Computed values

crystal; space group; case; theory; result
bct carbon; I4/mmm; -; MEAM (force field); frequency of the highest optical mode at Γ in the computed cell 1068 cm⁻¹
trigonal CHf₃N₂; P3̄m1; neutral C-site vacancy (V_C), 24-atom cell, from the pure elements; GGA-PBE; E_form 2.0 eV
1T-TiSe2; P-3m1; -; r2SCAN+D3(BJ); mean density of states in a window of roughly ±0.4 eV centred on E_F 0.282 states/eV per atom
monoclinic HfO₈Si₃; C2/m; -; HSE06@PBE; "computed widest gap in the density of states around E_F 5.512 eV; computed HOMO-LUMO gap 5.512 eV"